SnPbSeTe (space group C2, monoclinic) by r²SCAN+rVV10+SOC → mixing enthalpy with respect to Pmm2 Pb2SeTe and Pmm2 Sn2SeTe -2.155 meV atom⁻¹